{"compound": "α-aluminum oxide", "system": "H interstitial complexed with the H interstitial, charge +2", "method": "r2SCAN", "Bader charge of Al (one atom 1.5 Å from the defect's centre) [e]": 2.49, "Bader charge of O (one atom 1.5 Å from the defect's centre) [e]": -1.66, "Bader charge of O (one atom 1.9 Å from the defect's centre) [e]": -1.66, "Bader charge of O (one atom 2.0 Å from the defect's centre) [e]": -1.56, "Bader charge of O (one atom 2.1 Å from the defect's centre, the lower in value of 2 sorts there) [e]": -1.67, "Bader charge of O (one atom 2.1 Å from the defect's centre, the higher in value of 2 sorts there) [e]": -1.55}
{"compound": "Pt(111)/a-Al₂O₃/Pt(111)", "system": "Al atom (bonded to 3 O at 1.74 to 1.83 Å and 1 Pt at 2.46 Å; 2.3 Å into the amorphous Al2O3 from the electrode's outer plane) in a stack", "method": "r2SCAN", "remark": "one small model of the interface", "Bader charge of Al (ground state) [e]": 2.51, "gain of electrons on the atom with a core hole (in the bands within about 1 eV of the Fermi level)": 0.02}